Calculated properties

Compound, Space group, Method, Result
rhombohedral In₃VO₆, R-3, hybrid DFT (HSE06), theoretical VBM–CBM gap 1.55 eV
orthorhombic KMnF₃, Pnma, r2SCAN+U, Mn–F nearest-neighbor distance 2.10 Å; K–F nearest-neighbor distance 2.73 Å
rhombohedral Ag₃VSe₃S, R3m, r2SCAN+rVV10, C11 33.2 GPa; C12 16.5 GPa; C13 22.3 GPa; C33 35.8 GPa; C44 12.8 GPa; C14 5.6 GPa
tetragonal IrCuZn₂, I4/mmm, DFT (r2SCAN), average Ir Bader charge -0.99 e; average Cu Bader charge 0.12 e; average Zn Bader charge 0.43 e
monoclinic Cs₂WBrF₆, C2/m, hybrid DFT (HSE06), theoretical VBM–CBM gap 2.10 eV
tetragonal TiVAl₆, P4/mmm, DFT (r2SCAN), unscreened Drude plasma energy 4.58 eV; smallest principal Drude plasma energy ħω_p 4.46 eV; lowest volume plasmon energy Ep 16.79 eV; percentage of solar radiation absorbed by an opaque slab 42 %; T_vis of a 10 nm film 22 %; hyperbolic bandwidth 0.00 eV
monoclinic Ba₈GeN₂, C2/m, r2SCAN+rVV10, site-resolved magnetic moment (Ge) 0.09 Bohr magnetons
tetragonal Y₂NiSb₄, P-4m2, r2SCAN+rVV10, shear modulus 39.2 GPa; Young's modulus E 101 GPa; transverse contraction ratio 0.28; crystal density 6.97 g/cm3; B 76.8 GPa; universal elastic anisotropy (AU) 0.44